Computed values

We ran r2SCAN on the Ti-Nb-Mo compound TiNb2Mo5 (Cm, No. 8) and found that its energy of formation is -0.1 eV/atom.
We ran PBEsol+D3 on PbSiCl6 (P312, No. 149) and found that its energy of formation is -1.3 eV/atom.
We ran PBE on the yttrium scandium gallium nitride YScGaN3 (P3m1, No. 156) and found that its energy of formation is -1.1 eV/atom.
When Na6Te2O8FCl (Fm-3m) is calculated with MS2 (remark: doubtful: it includes the strain energy of another functional's geometry), the energy of formation is -1.7 eV/atom.
When the yttrium scandium indium nitride YScIn2N4 (Cm, No. 8) is calculated with SevenNet-0 (machine-learned potential), the energy of formation is -0.8 eV/atom.
When HfSiC2 (P63mc, No. 186) is calculated with RPBE (remark: doubtful: it includes the strain energy of another functional's geometry), the energy of formation is -0.1 eV/atom.
When the copper tin oxide Cu2SnO4 (I-42m, No. 121) is calculated with r2SCAN+rVV10 (remark: doubtful: it includes the strain energy of another functional's geometry), the energy of formation is -1.0 eV/atom.
When ordered Cu2S0.5Se0.5 (Amm2, No. 38) is calculated with PBE, the energy of formation is -0.1 eV/atom.
When TaMoSe4 (P-6m2) is calculated with LDA (remark: doubtful: it includes the strain energy of another functional's geometry), the energy of formation is -0.8 eV/atom.
When AuGaO3 (C2/c) is calculated with r2SCAN (remark: doubtful: it includes the strain energy of another functional's geometry), the energy of formation is -1.0 eV/atom.
When the cerium hafnium oxide Ce2HfO6 (I4/mmm, No. 139) is calculated with PBEsol, the energy of formation is -3.5 eV/atom.
We ran PET-OMat-S (machine-learned potential) on MgSnN2 (magnesium tin nitride) (P3m1, No. 156) and found that its energy of formation is -0.3 eV/atom.
We ran SevenNet-l3i5+D3(BJ) (machine-learned potential) on the lead zinc iodide Pb2ZnI6 (P3m1, No. 156) and found that its energy of formation is -0.8 eV/atom.
When InBP2 (P-4m2) is calculated with PET-MAD-S 1.6 (machine-learned potential), the energy of formation is 0.0 eV/atom.
We ran PBE on Li2PdH4 (I4/mmm) and found that its energy of formation is -0.4 eV/atom.
When the In-Ag-Sn compound In2Ag3Sn2 (C2/m, No. 12) is calculated with PBE, the energy of formation is 0.0 eV/atom.
We ran PBEsol on ordered Ga0.5Al1.5O3 (Cm, No. 8) and found that its energy of formation is -2.8 eV/atom.
We ran r2SCAN on B2 nickel monosilicide and found that its energy of formation is -0.2 eV/atom. Experiment gives NiSi (Pnma) a formation enthalpy of -85.9 kJ/mol.
We ran PBEsol on ordered LaAl1.5In0.5 (Pmm2, No. 25) and found that its energy of formation is -0.5 eV/atom.
When the hafnium tungsten vanadium silicide HfW2VSi4 (Pm, No. 6) is calculated with PBEsol, the energy of formation is -0.3 eV/atom.
When the zirconium tantalum silicide ZrTaSi2 (Pmmm, No. 47) is calculated with PBEsol, the energy of formation is -0.4 eV/atom.
We ran r2SCAN on the Sc-Ta-Fe compound ScTa3Fe8 (P3m1, No. 156) (FM ordering) (remark: doubtful: it includes the strain energy of another functional's geometry) and found that its energy of formation is -0.1 eV/atom.
We ran SCAN on the lead niobium oxide Pb4Nb2O9 (P-3m1, No. 164) (remark: doubtful: it includes the strain energy of another functional's geometry) and found that its energy of formation is -2.0 eV/atom.
We ran PBEsol on the strontium aluminum niobium oxide SrAl2NbO6 (R32, No. 155) and found that its energy of formation is -2.7 eV/atom.